{"formula": "P at the bcc W Σ9 (114)[1-10] symmetric tilt GB", "case": "substitutional at the most compressed W site, one solute per 0.85 nm²", "xc": "r2SCAN meta-GGA", "remark": "this method missed its lab check", "segregation energy from a substitutional site in bulk W (negative if bound) [eV]": -2.57}